First-principles data

rhombohedral Pd3Se2 in R32, (01-12) facet by RPBE => adsorption energy of H by RPBE 0.38 eV, adsorption energy of OH by RPBE 1.01 eV, adsorption energy of H less that of OH by RPBE -0.63 eV
CuAl2-type diiron boride, (2 1 1) facet by RPBE => adsorption energy of H by RPBE -0.581 eV
Pd3S8 in R-3, (10-11) surface by RPBE => adsorption energy of H by RPBE -0.10 eV
monoclinic Cd5Pd6Y in P2/m, (0 0 1) facet by RPBE => adsorption energy of H by RPBE -0.11 eV
Zr3GaN in Cmcm, (130) surface by RPBE => adsorption energy of H by RPBE -1.12 eV
Mn7C3 in Pnma, (101) surface by RPBE (remark: relaxed again to a volume 10% smaller than its try's) => adsorption energy of H by RPBE -0.68 eV, adsorption energy of N by RPBE -1.28 eV, adsorption energy of H less that of N by RPBE 0.594 eV
ε-Cu15Si4, (1 1 1) facet by RPBE => adsorption energy of H by RPBE -0.32 eV, adsorption energy of OH by RPBE -0.08 eV, adsorption energy of H less that of OH by RPBE -0.24 eV
cubic Fe11Si5 in Pm-3m, (1 1 0) facet by RPBE => adsorption energy of H by RPBE -0.73 eV, adsorption energy of S by RPBE -2.26 eV, adsorption energy of H less that of S by RPBE 1.53 eV
rhombohedral Ta2Sc2C3 in R-3m, (0001) facet, slab: large by RPBE => adsorption energy of H by RPBE -1.08 eV, adsorption energy of N by RPBE -1.55 eV, adsorption energy of H less that of N by RPBE 0.468 eV
Nb4SiC3 in P63/mmc, (10-10) surface by RPBE => adsorption energy of H by RPBE -0.29 eV
monoclinic RuNiTh2 in P2_1/m, (1 0 0) facet by RPBE => adsorption energy of H by RPBE -0.64 eV, adsorption energy of S by RPBE -2.76 eV, adsorption energy of H less that of S by RPBE 2.12 eV
trigonal Zn2SrAs2 in P-3m1, (10-11) facet by RPBE => adsorption energy of H by RPBE 1.05 eV